DFT results

r²SCAN run on non-polar orthorhombic (Pbcn) Hf0.75Zr0.25O2 with Ba on 3.12% of the cation sites and compensating vacancies on 1.56% of the O sites, stress-free, one quasi-random Hf23Zr8BaO63 cell (remark: not checked against measurements) finished: E − E_Pca2_1 = 38.5 meV per formula unit
GGA-PBEsol run on nonpolar orthorhombic Pbcn Hf0.5Zr0.5O2 co-doped with 3.12% Y on the cation sublattice and 1.56% H on the anion sublattice, σ = 0, single SQS configuration, Zr16Hf15YO63H (remark: not checked against measurements) finished: E − E_Pca2_1 = 93.8 meV per formula unit
HSE06 on r2SCAN+rVV10 geometries run on scandium-doped tetragonal Hf0.75Zr0.25O2 (space group P42/nmc) with Sc on 6.25% of its cation sites and compensating vacancies on 1.56% of its O sites, σ = 0, single SQS configuration, Hf23Zr7Sc2O63 (remark: the same calculation in r2SCAN+rVV10 missed its lab check) finished: E − E_Pca2_1 = 46.3 meV per formula unit
GGA-PBEsol run on antipolar o-ZrO2 (Pbca) with 6.25% of cation sites occupied by Ba and 12.5% by Ta, σ = 0, single SQS configuration, Zr26Ta4Ba2O64 (remark: not checked against measurements) finished: E − E_Pca2_1 = -12.5 meV per formula unit